{"formula": "180° domain wall on (010) in polar orthorhombic (Pca21) ZrO2", "case": "with the tetragonal pattern reversed and the polar layers shifted by half a cell, at +1% biaxial strain across the polar axis", "xc": "r2SCAN+rVV10", "remark": "not checked against measurements", "domain wall energy [mJ/m²]": 247.1, "barrier for rigid one-step wall motion, O staying in its cation tetrahedron [mJ/m²]": 382.1, "difference in polarization between the two sides of the wall, O staying in its cation tetrahedron [μC cm⁻²]": 99.8, "lattice expansion perpendicular to the wall plane [pm]": 4}
{"formula": "180° domain wall on (110) in polar orthorhombic (Pca21) HfO2", "case": "a twin that exchanges a and b, by the operation (b,-a,-c)", "xc": "r2SCAN+rVV10", "remark": "not checked against measurements; the cell's two walls differ", "domain wall energy [mJ/m²]": 572.3, "barrier for rigid one-step wall motion, O staying in its cation tetrahedron [mJ/m²]": 132.1, "critical field for rigid domain-wall motion at 0 K with oxygen remaining in its cation tetrahedron [MV/cm]": 13}